According to rev-vdW-DF2 on r2SCAN+rVV10 geometries, the reaction Hf-O + H2 → Hf-H + H-O of one molecule with one Hf-O bond in amorphous HfO2 (lowest found in a search over such bonds) (remark: the same calculation in r2SCAN+rVV10 missed its lab check on reaction energies; a learned potential made the glass; the search is unsure in glasses with a metal; the attacked bond doesn't fully break) has an energy of the product minus that of the free molecule plus the empty glass of 0.22 eV.